crystal  space group  functional  remark  result
Rb2LiVS4  Fddd, #70  r2SCAN+rVV10  -  average self-force constant of Rb 28 N/m; average self-force constant of Li 60 N/m; average self-force constant of V 418 N/m; average self-force constant of S 128 N/m
Ag2HgGeTe2S2  C2  r2SCAN+rVV10  -  average self-force constant of Ag 50 N/m; average self-force constant of Hg 58 N/m; average self-force constant of Ge 193 N/m; average self-force constant of Te 110 N/m; average self-force constant of S 124 N/m
fluorite-type NiSi2  -  r²SCAN  -  average self-force constant of Ni 201 N/m; average self-force constant of Si 171 N/m
NASICON Ti2(PO4)3  -  r²SCAN  -  average self-force constant of Ti 221 N/m; average self-force constant of P 821 N/m; average self-force constant of O 326 N/m
B4C  Cm, #8  r²SCAN  -  average self-force constant of B 394 N/m; average self-force constant of C 513 N/m
Ga2Al2GeO8  C2/m, #12  r²SCAN  -  average self-force constant of Ga 291 N/m; average self-force constant of Al 448 N/m; average self-force constant of Ge 429 N/m; average self-force constant of O 287 N/m
CsNdS2  R-3m  r2SCAN+rVV10  -  average self-force constant of Cs 34 N/m; average self-force constant of Nd 125 N/m; average self-force constant of S 84 N/m
Zn2SnS4  I-42m, #121  r²SCAN  -  average self-force constant of Zn 106 N/m; average self-force constant of Sn 235 N/m; average self-force constant of S 141 N/m
AuAl5Te8  P-42m, #111  r2SCAN+rVV10  -  average self-force constant of Au 52 N/m; average self-force constant of Al 130 N/m; average self-force constant of Te 113 N/m
NdSF  P4/nmm, #129  r²SCAN  -  average self-force constant of Nd 157 N/m; average self-force constant of S 117 N/m; average self-force constant of F 82 N/m
ErZnAsO  P4/nmm  r²SCAN  -  average self-force constant of Er 191 N/m; average self-force constant of Zn 86 N/m; average self-force constant of As 118 N/m; average self-force constant of O 189 N/m
HfTi3C4  Pm-3m  r²SCAN  -  average self-force constant of Hf 404 N/m; average self-force constant of Ti 248 N/m; average self-force constant of C 242 N/m
UOBr3  P4_2/mnm, #136  r2SCAN+rVV10  -  average self-force constant of U 359 N/m; average self-force constant of O 122 N/m; average self-force constant of Br 68 N/m
CaZrS3  Pnma, #62  r²SCAN  -  average self-force constant of Ca 80 N/m; average self-force constant of Zr 169 N/m; average self-force constant of S 117 N/m
Cs7Au5O2  Immm  r²SCAN  -  average self-force constant of Cs 27 N/m; average self-force constant of Au 52 N/m; average self-force constant of O 119 N/m
inverse weberite MnVF5·2H2O  -  r2SCAN+U  -  average self-force constant of Mn 158 N/m; average self-force constant of V 410 N/m; average self-force constant of O 592 N/m; average self-force constant of H 279 N/m; average self-force constant of F 119 N/m
Sr3Al2TiO9  P-3m1  r²SCAN  -  average self-force constant of Sr 98 N/m; average self-force constant of Al 228 N/m; average self-force constant of Ti 163 N/m; average self-force constant of O 167 N/m
BaAgTeF  P4/nmm, #129  r2SCAN+rVV10  -  average self-force constant of Ag 33 N/m; average self-force constant of Ba 87 N/m; average self-force constant of Te 86 N/m; average self-force constant of F 54 N/m
InWO4  P2_1/c, #14  r2SCAN+U  -  average self-force constant of In 256 N/m; average self-force constant of W 500 N/m; average self-force constant of O 215 N/m
CuCrP2Se6  C2, #5  r2SCAN+rVV10  At 298 K the displacement of Cu is too large for harmonic theory to hold  average self-force constant of Cu 7 N/m; average self-force constant of Cr 158 N/m; average self-force constant of P 287 N/m; average self-force constant of Se 124 N/m
TcCl3  R-3m, #166  r2SCAN+rVV10  -  average self-force constant of Tc 343 N/m; average self-force constant of Cl 112 N/m
pseudobrookite-type Al2TiO5  -  r²SCAN  -  average self-force constant of Al 315 N/m; average self-force constant of Ti 451 N/m; average self-force constant of O 274 N/m
NaFe(SO4)2  C2/m, #12  r2SCAN+U  -  average self-force constant of Na 34 N/m; average self-force constant of Fe 251 N/m; average self-force constant of S 1217 N/m; average self-force constant of O 368 N/m
BaPdO3  P6_3cm, #185  r²SCAN  -  average self-force constant of Ba 81 N/m; average self-force constant of Pd 606 N/m; average self-force constant of O 184 N/m
Rb2MgTe2  Ibam, #72  r2SCAN+rVV10  -  average self-force constant of Rb 24 N/m; average self-force constant of Mg 81 N/m; average self-force constant of Te 63 N/m
AuRhO2  P6_3/mmc, #194  r²SCAN  -  average self-force constant of Au 172 N/m; average self-force constant of Rh 507 N/m; average self-force constant of O 271 N/m
KLiN2H4S2O6  P2_1, #4  r²SCAN  -  average self-force constant of K 38 N/m; average self-force constant of Li 75 N/m; average self-force constant of N 707 N/m; average self-force constant of H 259 N/m; average self-force constant of S 1249 N/m; average self-force constant of O 381 N/m
MnSiO3  Pbcn, #60  r2SCAN+U  -  average self-force constant of Mn 148 N/m; average self-force constant of Si 724 N/m; average self-force constant of O 315 N/m
AgZnNi2F8  C2/m, #12  r2SCAN+U  -  average self-force constant of Ag 225 N/m; average self-force constant of Zn 172 N/m; average self-force constant of Ni 216 N/m; average self-force constant of F 111 N/m
BaWTeO5F2  P2_1/c, #14  r²SCAN  -  average self-force constant of Ba 73 N/m; average self-force constant of W 835 N/m; average self-force constant of Te 409 N/m; average self-force constant of O 250 N/m; average self-force constant of F 97 N/m
PbS  Pnma  r2SCAN+rVV10  -  average self-force constant of Pb 65 N/m; average self-force constant of S 69 N/m
HgB4O7  Pmn21  r²SCAN  -  average self-force constant of Hg 85 N/m; average self-force constant of B 499 N/m; average self-force constant of O 419 N/m